First-principles data

Crystal & Case & Functional & Remark & Smallest activation energy for an elementary H jump between metal cations, charge state -1 [eV] \\
\hline
interstitial H in amorphous In2O3 (in cells of 150 atoms) & averaged over sites & HSE06 (relaxed in HSE06) & a learned potential made the glass; not checked against measurements; in r2SCAN it would probably ionise first at most sites; a larger cell would probably lower r2SCAN's barrier at most sites & 0.83 \\
H_i defect in amorphous In-Mg-Zn oxide, cation ratio In:Mg:Zn = 3:1:2 & 3-site average, 2 In around the site & HSE06 & a learned potential made the glass; not checked against measurements; in r2SCAN it would probably ionise first at some sites & 0.92 \\